formula, case, method, remark, base-10 logarithm of the uptake rate on Cu(111) relative to SiO₂ at 150 °C
bare Cu(111) versus amorphous SiO2 with 4.1 OH per nm², "initial uptake of (cyclopentadienyl)tris(dimethylamido)hafnium after the inhibitor acetic acid (100 Pa; a layer with a one-molecule gap in each cell wherever it stays), precursor at 10 Pa", transition-state theory on rev-vdW-DF2//r2SCAN+rVV10 (no better than guessing on published processes), "this method missed its lab check on sticking probabilities; first steps on ideal surfaces, not a film's selectivity; one patch of a glass that a learned potential made; the slab has a lower form; this approach missed its lab check on selectivity; uptake on Cu(111) is rough; uptake on SiO2 is rough", -6.8